Simulation summary

r2SCAN gives (11-20) cleavage of lithium tantalate (#161) (LiNbO3-type structure, a cut that shares one atomic plane's atoms between the two sides, with Li and Ta outermost on both sides) a longitudinal elastic constant normal to the plane of 249 GPa.

r²SCAN+rVV10 gives cleavage on the (10-10) plane of C (P63/mmc) (graphitic structure, a cut that shares one atomic plane's atoms between the two sides) a longitudinal elastic constant normal to the plane of 1111 GPa.